Computed values

Crystal & Space group & System & Theory & Remark & ΔE_f [eV] \\
\hline
Hf3Zr4N7 & R3 & neutral Zr vacancy (site 2 of 2), 28-atom cell, from the pure elements & r²SCAN & doubtful & 1.9 \\